First-principles data

| Crystal | Space group | Case | Theory | Remark | Result |
|---|---|---|---|---|---|
| ScAlN2 | I41/amd, #141 | -0.75% isotropic strain within the (001) plane | DFT (PBEsol) | - | energy difference ΔE with respect to the unstrained lattice 1.548 meV atom⁻¹; average in-plane normal stress (+ tensile, − compressive) -3.189 GPa |
| BNbO4 | F-43m | +1% biaxial strain in the (001) plane | SevenNet-0 (machine-learned potential) | - | energy difference ΔE with respect to the unstrained lattice 1.190 meV atom⁻¹; average in-plane normal stress (+ tensile, − compressive) 1.023 GPa |
| Ag8SF6 | R-3, #148 | under biaxial strain of +1.5% in the (10-10) plane, other dimensions fixed | PET-MAD-S 1.6 (machine-learned potential) | - | energy difference ΔE with respect to the unstrained lattice 2.999 meV atom⁻¹; average in-plane normal stress (+ tensile, − compressive) 1.927 GPa |
| Si5C | P-6m2, #187 | -3% axial strain along [1-100] at fixed cross-section | PET-OMAD-S (machine-learned potential) | - | energy difference ΔE with respect to the unstrained lattice 7.763 meV atom⁻¹; uniaxial stress (tension positive) -5.070 GPa |
| HfZrSi2O8 | I-4, #82 | -2.4% isotropic strain within the (001) plane | optPBE-vdW | - | energy difference ΔE with respect to the unstrained lattice 18.42 meV atom⁻¹; average in-plane normal stress (+ tensile, − compressive) -12.22 GPa |
| BaSr3Zn2 | P4mm, #99 | uniaxial strain ε = -1% along [001] | SevenNet-0 (machine-learned potential) | - | energy difference ΔE with respect to the unstrained lattice 0.325 meV atom⁻¹; uniaxial stress (tension positive) -0.261 GPa |
| InGa3P2Sb2 | P-4m2, #115 | -2% isotropic strain within the (001) plane | r2SCAN meta-GGA | - | energy difference ΔE with respect to the unstrained lattice 6.921 meV atom⁻¹; average in-plane normal stress (+ tensile, − compressive) -2.209 GPa |
| Mg2CuGaSe4 | I-42m | +2.4% uniaxial strain along [110], other dimensions held | PET-OMat-S (machine-learned potential) | - | energy difference ΔE with respect to the unstrained lattice 3.673 meV atom⁻¹; uniaxial stress (tension positive) 1.927 GPa |
| GeSe2 | I-42d | +3% biaxial strain in the (110) plane, other dimensions held | r2SCAN meta-GGA | - | energy difference ΔE with respect to the unstrained lattice 7.804 meV atom⁻¹; average in-plane normal stress (+ tensile, − compressive) 1.383 GPa |
| orthorhombic silicon disulfide | - | +5.4% shear deformation between [100] and [010] | r2SCAN+D3(BJ) | - | energy difference ΔE with respect to the unstrained lattice 2.512 meV atom⁻¹; stress in shear 0.615 GPa |
| NiAs-type AlAs | P63/mmc | +2% uniaxial strain along [0001] | DFT-LDA | doubtful | energy difference ΔE with respect to the unstrained lattice 2.527 meV atom⁻¹ |
| Lu2InSn3O6 | C2/m, #12 | -2% isotropic strain within the (010) plane | SevenNet-l3i5 (machine-learned potential) | - | energy difference ΔE with respect to the unstrained lattice 9.555 meV atom⁻¹; average in-plane normal stress (+ tensile, − compressive) -4.889 GPa |
| Sn4SSeTe2 | R3m | +1.2% biaxial strain in the (11-20) plane | r2SCAN meta-GGA | - | energy difference ΔE with respect to the unstrained lattice 1.617 meV atom⁻¹; average in-plane normal stress (+ tensile, − compressive) 0.709 GPa |
| Al2BP2As | I-4m2, #119 | uniaxial strain ε = +2% along [100] | PET-OMat-S (machine-learned potential) | - | energy difference ΔE with respect to the unstrained lattice 3.178 meV atom⁻¹; uniaxial stress (tension positive) 2.729 GPa |
| MgZrN2 | R-3m, #166 | -2% isotropic strain within the (0001) plane | r2SCAN meta-GGA | - | energy difference ΔE with respect to the unstrained lattice 16.05 meV atom⁻¹; average in-plane normal stress (+ tensile, − compressive) -11.35 GPa |
| Be4SO3 | Amm2, #38 | -1% isotropic strain within the (001) plane | SevenNet-0 (machine-learned potential) | - | energy difference ΔE with respect to the unstrained lattice 1.953 meV atom⁻¹; average in-plane normal stress (+ tensile, − compressive) -3.613 GPa |
| Ga2S2Te | I41md | -3% uniaxial strain along [100] | r2SCAN meta-GGA | - | energy difference ΔE with respect to the unstrained lattice 4.673 meV atom⁻¹; uniaxial stress (tension positive) -1.926 GPa |
| BaSb2Al2O7 | R32, #155 | uniaxial strain ε = -2.4% along [11-20] | DFT (PBEsol) | - | energy difference ΔE with respect to the unstrained lattice 2.275 meV atom⁻¹; uniaxial stress (tension positive) -1.685 GPa |
| CsHO | Cmc21, #36 | -1.5% isotropic strain within the (001) plane | DFT-LDA | - | energy difference ΔE with respect to the unstrained lattice 1.168 meV atom⁻¹; average in-plane normal stress (+ tensile, − compressive) -0.767 GPa |
| Rb2Li2ThO4 | C2/m | +2.25% biaxial strain in the (010) plane, other dimensions held | rMS-RPBEl | - | energy difference ΔE with respect to the unstrained lattice 4.934 meV atom⁻¹; average in-plane normal stress (+ tensile, − compressive) 2.199 GPa |
| SrCaO2 | R-3m, #166 | -4.5% isotropic strain within the (11-20) plane | AM05 | - | energy difference ΔE with respect to the unstrained lattice 44.62 meV atom⁻¹; average in-plane normal stress (+ tensile, − compressive) -10.93 GPa |
| CuPN2 | I-42d, #122 | uniaxial strain ε = +1.6% along [001] | TM | - | energy difference ΔE with respect to the unstrained lattice 1.432 meV atom⁻¹; uniaxial stress (tension positive) 3.210 GPa |
| tritin tetroxide | P21/c, #14 | uniaxial strain ε = -1% along [001] | r2SCAN+rVV10 | - | energy difference ΔE with respect to the unstrained lattice 0.496 meV atom⁻¹; uniaxial stress (tension positive) -0.937 GPa |
| ruthenium dioxide | P42/mnm, #136 | -2.25% isotropic strain within the (001) plane | GFN1-xTB (tight binding) | - | energy difference ΔE with respect to the unstrained lattice 9.744 meV atom⁻¹; average in-plane normal stress (+ tensile, − compressive) -7.400 GPa |
| TaVIr2O8 | Immm, #71 | +0.5% isotropic strain within the (001) plane | PET-OMat-S (machine-learned potential) | - | energy difference ΔE with respect to the unstrained lattice 0.961 meV atom⁻¹; average in-plane normal stress (+ tensile, − compressive) 2.712 GPa |
| 2H-silicon | - | under biaxial strain of +3% in the (10-10) plane, other dimensions fixed | PET-OMAD-S (machine-learned potential) | - | energy difference ΔE with respect to the unstrained lattice 22.61 meV atom⁻¹; average in-plane normal stress (+ tensile, − compressive) 5.747 GPa |
| PtAg3 | Pm-3m, #221 | uniaxial strain ε = -1% along [001] | EAM (force field) | - | energy difference ΔE with respect to the unstrained lattice 0.363 meV atom⁻¹; uniaxial stress (tension positive) -0.730 GPa |
| CuAl3P2Se2 | P-4m2 | +2% biaxial strain in the (001) plane, other dimensions held | PET-OMat-S+D3(BJ) (machine-learned potential) | - | energy difference ΔE with respect to the unstrained lattice 8.817 meV atom⁻¹; average in-plane normal stress (+ tensile, − compressive) 3.259 GPa |
| HfTiN2O | I4mm, #107 | +1.6% isotropic strain within the (110) plane | r2SCAN meta-GGA | - | energy difference ΔE with respect to the unstrained lattice 9.419 meV atom⁻¹; average in-plane normal stress (+ tensile, − compressive) 5.901 GPa |
| SrNiAuCd | R3m | +4.5% biaxial strain in the (11-20) plane | SevenNet-l3i5 (machine-learned potential) | - | energy difference ΔE with respect to the unstrained lattice 19.49 meV atom⁻¹; average in-plane normal stress (+ tensile, − compressive) 2.725 GPa |
| CdHg5S4Te2 | P3m1, #156 | uniaxial strain ε = +1% along [11-20] | r2SCAN meta-GGA | - | energy difference ΔE with respect to the unstrained lattice 0.279 meV atom⁻¹; uniaxial stress (tension positive) 0.351 GPa |
| CsSnGaF6 | P1, #1 | uniaxial strain ε = -1.2% along [001] | DFT-LDA | - | energy difference ΔE with respect to the unstrained lattice 0.104 meV atom⁻¹; uniaxial stress (tension positive) -0.150 GPa |